Formula; Space group; System; Method; Remark; E_form [eV]
cubic CaB12Sn; #225; V_Ca^0 center, 56-atom supercell, referenced to the pure elements; PET-OMAD-S (machine-learned potential); -; 4.20
rhombohedral intermetallic Pd6AuSn12; #148; Au_Pd^0 center, 38-atom supercell, referenced to the pure elements; r2SCAN; -; 0.69
USAs; P4/nmm; neutral S vacancy, 24-atom cell, from the pure elements; PET-OMat-S (machine-learned potential); -; 4.24
monoclinic Pt2SnSb3 (platinum tin antimonide); #6; V_Pt^0 center (next to 4 Sb and 2 Sn), 24-atom supercell, referenced to the pure elements; LDA; doubtful: it includes the strain energy of another functional's geometry; 2.72
Sc4PdGa3; Pmm2; neutral Ga vacancy (site 3 of 3), 32-atom cell, from the pure elements; r2SCAN+SOC; -; 2.15
trigonal Mg2ZnSb2 (magnesium zinc antimonide); #156; V_Zn^0 center, 45-atom supercell, referenced to the pure elements; MACE-MPA-0 (machine-learned potential); -; 0.53
trigonal HfZrTi4N6 (hafnium zirconium titanium nitride); #156; V_Zr^0 center, 48-atom supercell, referenced to the pure elements; PBEsol; -; 3.10
rhombohedral Sn3P4 (tin phosphide); #166; V_P^0 center (site 2 of 2), supercell size: 28 atoms, chemical potential limit: Sn-rich; PBEsol; -; 0.30
monoclinic Hf2ZrW3C6 (hafnium zirconium tungsten carbide); #12; Zr_Hf^0 center, 24-atom supercell, referenced to the pure elements; PET-OMat-S (machine-learned potential); -; 0.05
monoclinic In3Ga3N4As2; #8; V_In^0 center (next to 1 As and 3 N), 36-atom supercell, referenced to the pure elements; r2SCAN+D4; -; 0.27
SrRh2Ga2; I4/mmm; neutral Ga vacancy, 25-atom cell, from the pure elements; PBEsol; -; 2.81
CdHgSeTe; P3m1; neutral Hg-on-Te antisite (next to 3 Cd and 1 Hg), 32-atom cell, from the pure elements; HSE06; doubtful: it includes the strain energy of another functional's geometry; 2.38
tetragonal SrCaTi2O6 (strontium calcium titanium oxide); #121; V_Ti^0 center, 40-atom supercell, referenced to the pure elements; r2SCAN; -; 16.52
Nb6NiAu; Pm-3; neutral Au vacancy, 32-atom cell, from the pure elements; PBEsol; -; 3.57
monoclinic Ga6AlP5As2; #8; V_P^0 center (site 5 of 5), 42-atom supercell, referenced to the pure elements; PBEsol; -; 3.75
tetragonal LiBrF4; #82; V_F^0 center, 48-atom supercell, referenced to the pure elements; r2SCAN+D4; -; 2.48
monoclinic PbCdSn2S4 (lead cadmium tin sulfide); #6; V_Sn^0 center (3-fold site), 32-atom supercell, referenced to the pure elements; HSE06; doubtful: it includes the strain energy of another functional's geometry; 0.61
trigonal intermetallic Nb6FeSn2; #157; Sn_Nb^0 center (14-fold site), 27-atom supercell, referenced to the pure elements; PBEsol; -; 0.32
trigonal In3GaP3As; #156; V_As^0 center, 32-atom supercell, referenced to the pure elements; PET-OMat-S (machine-learned potential); -; 1.81
monoclinic Y3Sc2In3N8 (yttrium scandium indium nitride); #8; Y_In^0 center (site 3 of 3), 32-atom supercell, referenced to the pure elements; PBEsol; -; -3.85
hexagonal Sr2PdCuAs2 (strontium palladium copper arsenide); #187; Cu_Pd^0 center, 24-atom supercell, referenced to the pure elements; r2SCAN; doubtful; 0.39
tetragonal intermetallic PdAuAgIn; #131; V_In^0 center, 32-atom supercell, referenced to the pure elements; r2SCAN; -; 1.37
hexagonal Y3PtAl3Si2 (yttrium platinum aluminum silicide); #189; V_Y^0 center, 27-atom supercell, referenced to the pure elements; HSE06; doubtful: it includes the strain energy of another functional's geometry; 2.90
tetragonal intermetallic CuIn2; #142; V_Cu^0 center, supercell size: 24 atoms, chemical potential limit: In-rich; HSE06; doubtful: it includes the strain energy of another functional's geometry; 0.27